Formula, Space group, Case, Functional, Remark, Total energy with respect to the Imm2-ordered phase [meV/atom]
Rb2PdSSe, Cm, -, DFT-PBEsol, -, -0.119
SnSc2Se2Te2, C2, ordered C2 structure, DFT-HSE06, -, -11.97
CsRbCd2SbAs, P1, -, HISS, doubtful: it includes the strain energy of another functional's geometry, 0.557
SnPb2STe2, C2/c, -, DFT-r2SCAN, -, 2.443